Simulation summary

| formula | system | functional | E_form [eV] |
|---|---|---|---|
| GeP | neutral antisite germanium on the phosphorus sublattice (Ge_{P}) (site 3 of 3) in a sheet, 36-site supercell, μ_Ge at the Ge-rich limit | SevenNet-0 (machine-learned potential) | 0.45 |